First-principles data

[PET-OMat-S (machine-learned potential)] InGaAl2P4 (space group #115): cell volume per atom = 22.1 Å3/atom
[WC] NaAg4Br5 (space group #12), (001) in-plane biaxial strain of +0.8%: cell volume per atom = 23.3 Å3/atom